- EuAg4C4 (#86): PBE+U total magnetic moment per atom 0.78 μB/atom